Computed values

[r2SCAN meta-GGA] polar o-ZrO₂ with 6.25% of the cations replaced by Y and 1.56% of the O sites left vacant as compensation, ε_biax = -1%, (001) film, one Zr₃₀Y₂O₆₃ SQS, monodomain, axes: 1 long, 3 along P (P = 0 in fluorite) (remark: not checked against measurements): elastic stiffness C11 = 377 GPa, elastic stiffness C22 = 381 GPa, elastic stiffness C33 = 388 GPa, elastic stiffness C23 = 134 GPa, elastic stiffness C13 = 119 GPa, elastic stiffness C12 = 162 GPa
[DFT-LDA] polar o-Hf₀.₅Zr₀.₅O₂ with 6.25% of the cations replaced by Sc and 1.56% of the O sites left vacant as compensation, ε_biax = +1%, (111) film, one Hf₁₅Zr₁₅Sc₂O₆₃ SQS, monodomain, axes: 1 long, 3 along P (P = 0 in fluorite) (remark: not checked against measurements): elastic stiffness C11 = 378 GPa, elastic stiffness C22 = 390 GPa, elastic stiffness C33 = 389 GPa, elastic stiffness C23 = 132 GPa, elastic stiffness C13 = 119 GPa, elastic stiffness C12 = 152 GPa
[r²SCAN+rVV10] Pca2₁ HfO₂ with 6.25% Sn on the cation sites, ε_biax = +2%, (111) film, one Hf₃₀Sn₂O₆₄ SQS, monodomain, axes: 1 long, 3 along P (P = 0 in fluorite) (remark: not checked against measurements): elastic stiffness C11 = 256 GPa, elastic stiffness C22 = 383 GPa, elastic stiffness C33 = 377 GPa, elastic stiffness C23 = 108 GPa, elastic stiffness C13 = 51 GPa, elastic stiffness C12 = 87 GPa
[DFT-LDA] Mg-doped wurtzite ZnO with Mg on 66.7% of cation sites, film orientation (0001), +2% biaxial strain, single quasi-random Mg₃₂Zn₁₆O₄₈ supercell, mono-domain (remark: not checked against measurements): elastic stiffness C11 = 203 GPa, elastic stiffness C12 = 116 GPa, elastic stiffness C13 = 112 GPa, elastic stiffness C33 = 95 GPa, elastic stiffness C44 = 59 GPa
[DFT (PBEsol)] polar orthorhombic (Pca21) ZrO2 with Gd on 6.25% of the cation sites and F on 3.12% of the anion sites, stress-free, one quasi-random Zr30Gd2O62F2 cell, single domain, axis 1 the long one and 3 along the polarization as counted from fluorite (remark: not checked against measurements): elastic stiffness C11 = 345 GPa, elastic stiffness C22 = 365 GPa, elastic stiffness C33 = 358 GPa, elastic stiffness C23 = 126 GPa, elastic stiffness C13 = 111 GPa, elastic stiffness C12 = 141 GPa
[r²SCAN+rVV10] wurtzite AlN with Ca on 16.7% of the cation sites and Si on 16.7% of the cation sites, (0001) film at -2% biaxial strain, one quasi-random Al32Ca8Si8N48 cell, single domain (remark: not checked against measurements): elastic stiffness C11 = 338 GPa, elastic stiffness C12 = 150 GPa, elastic stiffness C13 = 105 GPa, elastic stiffness C33 = 329 GPa, elastic stiffness C44 = 84 GPa
[DFT (PBEsol)] polar o-HfO₂ with 3.12% of the cations replaced by Sr and 1.56% of the O sites left vacant as compensation, ε_biax = 0%, (001) film, one Hf₃₁SrO₆₃ SQS, monodomain, axes: 1 long, 3 along P (P = 0 in fluorite) (remark: not checked against measurements): elastic stiffness C11 = 372 GPa, elastic stiffness C22 = 373 GPa, elastic stiffness C33 = 371 GPa, elastic stiffness C23 = 124 GPa, elastic stiffness C13 = 115 GPa, elastic stiffness C12 = 145 GPa
[DFT (PBEsol)] wurtzite AlN with O on 6.25% of the anion sites and compensating vacancies on 2.08% of the cation sites, (0001) film at +3% biaxial strain, Al47N45O3 cell, single domain (remark: not checked against measurements): elastic stiffness C11 = 314 GPa, elastic stiffness C12 = 93 GPa, elastic stiffness C13 = 104 GPa, elastic stiffness C33 = 247 GPa, elastic stiffness C44 = 117 GPa